Simulation summary

Si₄C₃Ge in No. 38, under uniaxial strain of -1% in the [001] direction
functional: PET-OMat-S (machine-learned potential)
energy relative to the unstrained structure: 0.810 meV atom⁻¹
axial stress under uniaxial loading (tensile positive): -2.055 GPa

GaAl₂B₃N₆ in No. 8, under uniaxial strain of -3% in the [100] direction
functional: SevenNet-0+D3(BJ) (machine-learned potential)
energy relative to the unstrained structure: 9.115 meV atom⁻¹
axial stress under uniaxial loading (tensile positive): -12.01 GPa

BaSrZr₂O₆ in No. 38, under biaxial strain of -0.5% in the (001) plane
functional: DFT-LDA
energy relative to the unstrained structure: 0.771 meV atom⁻¹
half-trace of the in-plane stress tensor (compression negative): -1.637 GPa

SrAg₄PbO₄ in No. 5, under biaxial strain of -1.5% in the (010) plane
functional: DFT (PBE)
energy relative to the unstrained structure: 1.865 meV atom⁻¹
half-trace of the in-plane stress tensor (compression negative): -1.032 GPa

Li₅AgO₂S in No. 123, under uniaxial strain of -0.75% in the [100] direction
functional: MACE-MPA-0 (machine-learned potential)
energy relative to the unstrained structure: 0.199 meV atom⁻¹
axial stress under uniaxial loading (tensile positive): -0.611 GPa

Bi2Te3 in R-3m, -0.5% biaxial strain in the (0001) plane
functional: GFN1-xTB (tight binding)
energy relative to the unstrained structure: 0.194 meV atom⁻¹
half-trace of the in-plane stress tensor (compression negative): -0.209 GPa

In₇P₅As₂ in No. 160, +1.5% biaxial strain in (0001), no Poisson relaxation
functional: SevenNet-0 (machine-learned potential)
energy relative to the unstrained structure: 4.740 meV atom⁻¹
half-trace of the in-plane stress tensor (compression negative): 1.714 GPa

Mg2CdHgTe4 in Cm, +1% biaxial strain in the (010) plane
functional: PET-OMat-S (machine-learned potential)
energy relative to the unstrained structure: 1.196 meV atom⁻¹
half-trace of the in-plane stress tensor (compression negative): 0.544 GPa